Calculated properties

Within the Boltzmann equation for a metal (r2SCAN, scaled by Ziman's formula, with PBEsol's spin-orbit correction), V2WRe (P4/mmm) is found to have an electrical resistivity due to phonon scattering at 77 K in the Ziman approximation, using r2SCAN with any correction for spin-orbit interaction of 0.49 micro-ohm cm.